Ta3NbIr8 [P1, no. 1] was studied in r2SCAN, where its electronic DOS in a window of about ±0.4 eV centered on the Fermi energy equals 0.582 states/eV per atom and its ΔH_mix relative to TaIr2 (C2/m) and NbIr2 (C2/m) equals 0.236 meV per atom. A neutral Fe antisite on the Pt site (next to 6 Fe, 2 Ni and 4 Pt) in Fe5Pt6Ni [Cmmm, no. 65] (36-atom host supercell) was studied in HSE06, where its electronic DOS in a window of about ±0.4 eV centered on the Fermi energy equals 0.301 states/eV per atom, its spin polarization near the Fermi level equals -35.65 %, its M_tot per cell equals 63.33 μ_B and its maximum site-projected spin moment equals 3.664 μ_B. La2PdAu3Ge4 [P4mm, no. 99] was studied in r2SCAN, where its electronic DOS in a window of about ±0.4 eV centered on the Fermi energy equals 0.369 states/eV per atom. Within SOGGA, LaCu2Al3 [P6/mmm, no. 191] is found to have an electronic DOS in a window of about ±0.4 eV centered on the Fermi energy of 0.322 states/eV per atom. Pt substituting for Si (site 3 of 3) in Mg9Si5 [P63/m] (1 in 10) was studied in LDA, where its electronic DOS in a window of about ±0.4 eV centered on the Fermi energy equals 0.255 states/eV per atom. A neutral Au-on-Sb antisite in AuSnSb2 [I-42d] (32-atom cell) was studied in PBEsol, where its electronic DOS in a window of about ±0.4 eV centered on the Fermi energy equals 0.446 states/eV per atom. Within r2SCAN, a neutral S vacancy defect (5-fold site) in La6YS8 [I4/mmm, no. 139] (30-atom host supercell) is found to have an electronic DOS in a window of about ±0.4 eV centered on the Fermi energy of 0.484 states/eV per atom. Within optB86b-vdW, a neutral Ca vacancy defect in CaAg2Zn2 [I4/mmm, no. 139] (25-atom host supercell) is found to have an electronic DOS in a window of about ±0.4 eV centered on the Fermi energy of 0.432 states/eV per atom.